transition-state theory on HSE06-D3(BJ)//r²SCAN+rVV10 run on amorphous Si3N4 with 4.3 NH2 and 4.3 NH per nm², tetrakis(dimethylamido)zirconium adsorbed, 1.16 nm² cell (remark: not checked against measurements; one patch of a glass that a learned potential made; the slab has a lower form) finished: Arrhenius E_des for intact molecular desorption at 250 °C = 1.21 eV, log10 of the molecular desorption rate constant in s⁻¹ at 150 °C = 6.4, log10 of the molecular desorption rate constant in s⁻¹ at 250 °C = 9.2, log10 of the molecular desorption rate constant in s⁻¹ at 350 °C = 11.0, log10 of the molecular desorption rate constant in s⁻¹ at 450 °C = 12.4